Simulation summary

## amorphous phase of In-Ga-Zn-O with 2:1:2 cation stoichiometry, O vacancy (charge +1; the missing O was bonded to 2 Ga and 1 Zn; nearest metals Ga at 1.6 Å, Ga at 1.9 Å, Zn at 2.1 Å, Zn at 3.0 Å and In at 3.2 Å)
LAK on r2SCAN geometries results
remark: not checked against measurements; a learned potential made the glass; this form is never the stable one in HSE06
standard deviation of the whole ESR pattern from In, Ga and H hyperfine splittings: 41.2 mT
standard deviation of the whole ESR pattern from In, Ga and H hyperfine splittings (without the nucleus that adds most): 13.7 mT
participation ratio of the spin (as a share of a cell of about 160 atoms): 0.067

## amorphous phase of In-Ga-Zn-O with 2:1:3 cation stoichiometry, O vacancy (charge +1; the missing O was bonded to 3 In and 1 Zn; nearest metals Zn at 1.9 Å, In at 2.1 Å, In at 2.6 Å, In at 2.6 Å and In at 3.2 Å)
LAK on r2SCAN geometries results
remark: not checked against measurements; a learned potential made the glass; it may ionize in a larger cell; this form is never the stable one in HSE06
standard deviation of the whole ESR pattern from In, Ga and H hyperfine splittings: 126.1 mT
standard deviation of the whole ESR pattern from In, Ga and H hyperfine splittings (without the nucleus that adds most): 8.9 mT
participation ratio of the spin (as a share of a cell of about 160 atoms): 0.057